Simulation summary

A (100) slab of α-LiSiNO (5.2 Å film) was studied in r2SCAN meta-GGA, where its surface energy equals 1.5 J m-2.
Within DFT (PBEsol), a (010) slab of indium(I) iodide in Cmcm, no. 63 (6.2 Å film) is found to have a surface energy of 0.1 J m-2.